* Sc6SeO12 (R-3): r²SCAN per-axis rms displacement of Sc atoms from equilibrium at 298 K 0.065 Å, per-axis rms displacement of Se atoms from equilibrium at 298 K 0.051 Å, per-axis rms displacement of O atoms from equilibrium at 298 K 0.072 Å
* hexagonal Al2 H3 O9 P3 (P6<sub>3</sub>/m): r²SCAN per-axis rms displacement of Al atoms from equilibrium at 298 K 0.085 Å, per-axis rms displacement of H atoms from equilibrium at 298 K 0.157 Å, per-axis rms displacement of P atoms from equilibrium at 298 K 0.079 Å, per-axis rms displacement of O atoms from equilibrium at 298 K 0.102 Å
* Sr2Sn(OH)8 (P21/c): r²SCAN per-axis rms displacement of Sr atoms from equilibrium at 298 K 0.093 Å, per-axis rms displacement of Sn atoms from equilibrium at 298 K 0.078 Å, per-axis rms displacement of O atoms from equilibrium at 298 K 0.108 Å, per-axis rms displacement of H atoms from equilibrium at 298 K 0.167 Å
* rutile SnO<sub>2</sub>: r²SCAN per-axis rms displacement of Sn atoms from equilibrium at 298 K 0.054 Å, per-axis rms displacement of O atoms from equilibrium at 298 K 0.074 Å
* CaV(BO3)2 (P-1): r²SCAN+U per-axis rms displacement of Ca atoms from equilibrium at 298 K 0.086 Å, per-axis rms displacement of V atoms from equilibrium at 298 K 0.066 Å, per-axis rms displacement of B atoms from equilibrium at 298 K 0.074 Å, per-axis rms displacement of O atoms from equilibrium at 298 K 0.084 Å
* In2Se2S (C2/m): r²SCAN+rVV10 per-axis rms displacement of In atoms from equilibrium at 298 K 0.125 Å, per-axis rms displacement of Se atoms from equilibrium at 298 K 0.120 Å, per-axis rms displacement of S atoms from equilibrium at 298 K 0.124 Å
* tetragonal As2 Cd1 (P4<sub>1</sub>2<sub>1</sub>2): r²SCAN+rVV10 per-axis rms displacement of Cd atoms from equilibrium at 298 K 0.128 Å, per-axis rms displacement of As atoms from equilibrium at 298 K 0.109 Å
* trigonal Cl6 Cr1 Na3 (P-31c): r²SCAN+U per-axis rms displacement of Na atoms from equilibrium at 298 K 0.163 Å, per-axis rms displacement of Cr atoms from equilibrium at 298 K 0.126 Å, per-axis rms displacement of Cl atoms from equilibrium at 298 K 0.158 Å